{"formula": "reaction MoH2(Cp)* → MoH2* + (Cp)* on Mo(111)", "xc": "optB88-vdW//rev-vdW-DF2", "remark": "this method puts whole depositions too far uphill", "ΔE_r (each adsorbed species calculated separately) [eV]": -0.01}
{"formula": "CH2CH* → CH2C* + H* on the Al-terminated Al3Ta(110) surface", "xc": "RPBE//rev-vdW-DF2", "remark": "not checked against measurements", "ΔE_r (each adsorbed species calculated separately) [eV]": 0.64}
{"formula": "fluorinated anatase TiO2(101), with 5.2 terminal F and 5.2 bridging F per nm²", "case": "etch step *TiF2 + *O + HF(g) + H2O(g) → *TiF2-F + *O-H + H2O(g) (HF splitting its H-F bond over TiF2 and O, with H2O as the proton's relay), 1.16 nm² supercell", "xc": "HSE06-D3(BJ)//r2SCAN+rVV10", "remark": "not checked against measurements; the product is barely a minimum", "reaction energy with products still adsorbed, relative to the separated reactants [eV]": 0.06, "reaction energy of the product desorption step [eV]": 0.69}
{"formula": "the reaction BF2* → BF* + F* on Ru(0001)", "xc": "RPBE//rev-vdW-DF2", "remark": "not checked against measurements", "ΔE_r (each adsorbed species calculated separately) [eV]": 0.24}
{"formula": "elementary step CHCNH* + * → CNH* + CH* on Rh(111)", "xc": "RPBE//rev-vdW-DF2", "remark": "not checked against measurements", "ΔE_r (each adsorbed species calculated separately) [eV]": -0.62}
{"formula": "amorphous HfO2 with 6.7×10¹⁴ OH/cm²", "case": "reaction O-H* + HfCp(NMe2)3 → O-Hf(NMe2)3* + CpH (HfCp(NMe2)3 = (cyclopentadienyl)tris(dimethylamido)hafnium), surface cell area 1.19 nm²", "xc": "optB88-vdW//r2SCAN+rVV10", "remark": "not checked against measurements; one patch of a glass that a learned potential made; other bonds change too", "E(adsorbed products) − E(separated reactants) [eV]": -1.11, "overall energy change of reaction from isolated reactants to isolated products [eV]": -0.54, "byproduct desorption energy, E_des [eV]": 0.57}
{"formula": "amorphous MgSiO3", "case": "reaction Si-O + HF → Si-F + H-O of one molecule with one Si-O bond, at one 1.62 Å bond picked for a low product, with the attacked Si bonded to 4 O, and the leaving O to 1 Si and 2 Mg at angles of 91° and 170° to the bond", "xc": "r2SCAN on r2SCAN+rVV10 geometries", "remark": "the same calculation in r2SCAN+rVV10 missed its lab check on reaction energies; a learned potential made the glass; other bonds change too; the search is unsure in glasses with a metal; the molecule splits at another bond first", "net reaction energy E_rxn (reference: molecule in vacuum and empty glass matrix, negative values favorable) [eV]": -1.07}
{"formula": "pristine C54-TiSi2(001)", "case": "reaction hexyne → C6H9* + H* (by C-H scission; hexyne = 3-hexyne), surface cell area 1.57 nm²", "xc": "rev-vdW-DF2//r2SCAN+rVV10", "remark": "not checked against measurements; the slab has a lower form", "E(adsorbed products) − E(separated reactants) [eV]": -2.51}
{"formula": "a-Si3N4 slab terminated by NH2 (4.3 nm⁻²) and NH (4.3 nm⁻²)", "case": "reaction [C5H7O2]* + Ru(dmbd)(CO)3 → [C5H7O2]Ru(dmbd)(CO)2* + CO (Ru(dmbd)(CO)3 = tricarbonyl(2,3-dimethylbutadiene)ruthenium) at a full inhibitor layer of acetylacetone (enol) (bound by Hacac + NH2* → C5H7O2* + NH3; 3.4 per nm²), less one molecule per cell,, surface cell area 1.16 nm²", "xc": "rev-vdW-DF2//r2SCAN+rVV10", "remark": "not checked against measurements; its edge-sharing tetrahedra may be unusually reactive; one patch of a glass that a learned potential made; the slab has a lower form", "E(adsorbed products) − E(separated reactants) [eV]": 0.67, "overall energy change of reaction from isolated reactants to isolated products [eV]": 0.82}
{"formula": "dissociation of adsorbed CHOH into adsorbed COH and an adsorbed H atom on Si-terminated IrSi(011) (axes b < a < c)", "xc": "rev-vdW-DF2", "remark": "not checked against measurements", "ΔE_r (each adsorbed species calculated separately) [eV]": 0.22}
{"formula": "W(110), with half a layer of O in threefold hollows (2×1)", "case": "reaction MoO2Cl2 → MoO2Cl* + Cl* (dissociative adsorption), 1.13 nm² cell", "xc": "r2SCAN+rVV10", "remark": "not checked against measurements", "reaction energy ΔE, separated reactants → product, at the most favorable site found [eV]": -2.78}
{"formula": "hydrogen-terminated silicon (111) with one Si-H bond per top-layer atom", "case": "etch step (*Si)GeH(OH)2 → *Si(OH) + GeH(OH)(g) (GeH(OH) leaving), cell area 1.15 nm²", "xc": "r2SCAN+rVV10", "remark": "this method missed its lab check on desorption", "ΔE_r (final state: separated products) [eV]": 1.19}
{"formula": "amorphous H12Si108 (a-Si:H, 10 at.% H)", "case": "reaction Si-H + H2 → Si-H + H2 of one molecule with one Si-H bond, at one representative 1.5 Å bond, attacked Si with bond lengths Si–H 1.50 Å and Si–Si 2.38, 2.39 and 2.41 Å, leaving H bonded to 1 Si", "xc": "PBE0-D3(BJ) on r2SCAN+rVV10 geometries", "remark": "the same calculation in r2SCAN+rVV10 missed its lab check on reaction energies; a learned potential made the glass; some cells of the glass have a lower form; an exchange, so it measures only a rearrangement of the glass", "final-state energy relative to the free reactant molecule and pristine glass (by-product in the gas phase, negative if exoergic) [eV]": 0.00}
{"formula": "bare TiN(100) slab", "case": "reaction MoCl5 → MoCl4* + Cl* at a full inhibitor layer of 1,2,4-triazole (bound by triazole → C2H2N3* + ½ H2; 5.6 per nm²), less one molecule per cell,, surface cell area 1.78 nm²", "xc": "optB88-vdW//r2SCAN+rVV10", "remark": "not checked against measurements", "E(adsorbed products) − E(separated reactants) [eV]": -2.70}
{"formula": "N(CH3)2 ligand dissociation on Al/Ni-terminated NiAl(110) (Al(N(CH3)2)F* → AlF* + N(CH3)2*)", "xc": "rev-vdW-DF2", "remark": "this method puts whole depositions too far uphill", "ΔE_r (each adsorbed species calculated separately) [eV]": 0.87}
{"formula": "CHC* → C2* + H* on the Si-terminated Mo5Si3(110) surface", "xc": "rev-vdW-DF2", "remark": "not checked against measurements", "ΔE_r (each adsorbed species calculated separately) [eV]": 0.90}
{"formula": "SrTiO3 (amorphous)", "case": "reaction Ti-O + H2O → Ti-OH + H-O of one molecule with one Ti-O bond, for cleavage of an individual 1.76 Å Ti–O bond chosen for a low-lying transition state, target Ti bearing 5 O, departing O shared by 1 Ti and 2 Sr at 96° and 141° to that bond", "xc": "r2SCAN on r2SCAN+rVV10 geometries", "remark": "the same calculation in r2SCAN+rVV10 missed its lab check on reaction energies; a learned potential made the glass; other bonds change too; the search is unsure in glasses with a metal; the attacked bond doesn't fully break", "net reaction energy E_rxn (reference: molecule in vacuum and empty glass matrix, negative values favorable) [eV]": -0.81}
{"formula": "adsorbate-free Ge-terminated Si(001) surface with 2×1 periodicity", "case": "reaction Bi (adatom) + Ge (top layer) → Bi (top layer) + Ge (adatom) (an adatom's exchange into the top layer), 2.36 nm² supercell", "xc": "RPBE//r2SCAN+rVV10", "remark": "not checked against measurements", "reaction energy (ΔE_rxn) [eV]": -0.30}
{"formula": "native-oxide model for ruthenium consisting of a disordered RuO2 layer on Ru(0001) with 3.8 OH per square nanometre", "case": "reaction O-H* + RuO4 → O-RuO3(OH)*, surface cell area 1.57 nm²", "xc": "rev-vdW-DF2//r2SCAN+rVV10", "remark": "not checked against measurements; its electronic state is in doubt; one patch of a glass that a learned potential made; other bonds change too", "ΔE_rxn (separated reactants → adsorbed products, surface annealed) [eV]": -2.04}
{"formula": "CH2NH* dissociation to CHNH* + H* over ε-TaN(10-11) with N termination", "xc": "optB88-vdW//rev-vdW-DF2", "remark": "not checked against measurements", "ΔE_r (each adsorbed species calculated separately) [eV]": -0.63}
{"formula": "step MoO(OH)* + H* → MoO* + H2O* on Mo3Si(110) with Si termination", "xc": "optB88-vdW//rev-vdW-DF2", "remark": "this method puts whole depositions too far uphill", "ΔE_r (each adsorbed species calculated separately) [eV]": 0.74}
{"formula": "TiBr4* + H* → TiBr3* + HBr* on the Si-terminated TiSi(210) surface (b < c < a)", "xc": "r2SCAN+rVV10//rev-vdW-DF2", "remark": "this method puts whole depositions too far uphill", "ΔE_r (each adsorbed species calculated separately) [eV]": 0.98}
{"formula": "the reaction SiBr2I2* → SiBr2I* + I* on Si-terminated NbSi2(10-12)", "xc": "r2SCAN+rVV10//rev-vdW-DF2", "remark": "not checked against measurements", "ΔE_r (each adsorbed species calculated separately) [eV]": -1.69}
{"formula": "amorphous SiO2 with 4.1×10¹⁴ OH/cm²", "case": "reaction [C4H9O3P]H* + HfI4 → [C4H9O3P]HfI3* + HI at a full inhibitor layer of butylphosphonic acid (bound by BuPO3H2 + OH* → PC4H10O3* + H2O; 3.4 per nm²), surface cell area 1.45 nm²", "xc": "optB88-vdW//r2SCAN+rVV10", "remark": "not checked against measurements; a chelated product may be lower; one patch of a glass that a learned potential made; the slab has a lower form", "E(adsorbed products) − E(separated reactants) [eV]": -1.79, "overall energy change of reaction from isolated reactants to isolated products [eV]": -1.15}